Q: What does GGA-PBEsol give for tetragonal Rb2HgGeSe4 [I-4]?
A: The formation energy from the elements is -0.68 eV per atom.

Task: estimate the DFT-LDA result for Ta substituting for Nb in NbAsO5 [P4/n] (1 in 8).
Answer: computed maximum gap around the Fermi energy 3.121 eV and computed energy gap between occupied and unoccupied states 3.121 eV

Q: What does r²SCAN give for a substitutional La impurity at the Nb site in delta′-NbN (substituted fraction x = 1/18)?
A: The ΔE_sub is 2.27 eV.

Task: estimate the GGA-PBEsol result for triclinic ordered RbPt2Se1.5S1.5 [P1] (remark: doubtful).
Answer: hole effective mass mh* harmonically averaged over directions 1.114 m₀

Q: What does HSE give for the (100) surface of TiNb3C2N2 [I4/mmm] (10.9 Å film)?
A: The N(E) within ~0.2 eV of EF is 0.316 states/eV per atom.

Task: estimate the PET-OMat-S (machine-learned potential) result for the cubic RuCo2Al(110) surface [Fm-3m] (film thickness 4.1 Å).
Answer: surface energy σ 1.96 J/m²

Q: What does r²SCAN give for a neutral Sn interstitial in monoclinic ordered Ge0.5Si3Sn0.5C3 [Cm] (28-atom simulation cell, with respect to the elemental phases)?
A: The defect formation energy is 9.88 eV.

Task: estimate the HISS result for a neutral Sn monovacancy in a sheet of Sn2HfF8 (33-atom simulation cell) (remark: doubtful).
Answer: E_vac − E_VBM 8.38 eV

Task: estimate the r²SCAN result for monoclinic TaP [P21/m] (remark: doubtful: the differences between the cells may be largely numerical noise or rounding).
Answer: mean atomic volume 15.5 Å^3/atom

Task: estimate the r2SCAN+D3(BJ) result for a sheet of InAlS3 [Cmc21] (1 layer).
Answer: energy of cleavage 0.29 J/m²

Task: estimate the PET-OMat-S (machine-learned potential) result for a neutral Si interstitial in monoclinic Si5C [P2/m] (supercell size: 24 atoms, chemical potential limit: C-rich).
Answer: defect formation energy 1.73 eV

Task: estimate the GGA-PBEsol result for a substitutional Pb impurity at the In site (next to 3 As and 1 P) in monoclinic In4Ga2PAs5 [C2] (substituted fraction x = 1/12).
Answer: computed energy gap between occupied and unoccupied states 0.000 eV

Task: estimate the r2SCAN+rVV10 result for Zr12Ni4Si11Ge [P1].
Answer: N(E) within ~0.4 eV of EF 0.463 states/eV per atom

Q: What does rev-vdW-DF2 give for the (001) surface of AuAlS2 [C2/c] (11.7 Å film)?
A: The electron affinity is 4.13 eV.

Task: estimate the GGA-PBEsol result for a neutral Li interstitial in Li2CaGe [Fm-3m] (64-atom cell, from the pure elements).
Answer: defect formation energy 2.52 eV

Q: What does GGA-PBEsol give for Ge substituting for Al in SrTiPt2Al [I-4m2] (1 in 5)?
A: The N(E) within ~0.4 eV of EF is 0.851 states/eV per atom.